r2SCAN run on LaNiSi in I41md, No. 109 finished: states at the Fermi level per eV per atom of its element (La 5d) = 0.75, states at the Fermi level per eV per atom of its element (La 4f) = 0.088, states at the Fermi level per eV per atom of its element (Ni 3d) = 0.68, states at the Fermi level per eV per atom of its element (Si 3p) = 0.74
r2SCAN run on Sr2Au2Ge3 in Cmcm, No. 63 finished: states at the Fermi level per eV per atom of its element (Sr 4d) = 0.25, states at the Fermi level per eV per atom of its element (Au 5d) = 0.11, states at the Fermi level per eV per atom of its element (Ge 4s) = 0.033, states at the Fermi level per eV per atom of its element (Ge 4p) = 0.34